Calculated properties

formula & space group & system & functional & specific surface energy [J/m^2] \\
\hline
monoclinic Ba₆O₅F & #12 & (010) slab, 17.4 Å thick layer & SevenNet-0 (machine-learned potential) & 0.65 \\